Calculated properties

crystal, theory, remark, adsorption energy from the free atom (negative if bound) [eV]
Co adatom on Cu(110), r²SCAN+rVV10, this method missed its lab check on metal adatoms, -3.781